{"compound": "V2AuGa", "space_group": "P4/mmm", "method": "DFT (r2SCAN)", "average interband ε₂ between 800 and 2500 nm": 22}
{"compound": "Cu2As2O7", "space_group": "C2/m", "method": "DFT (r2SCAN)", "electron effective mass m* [mₑ]": 4.80}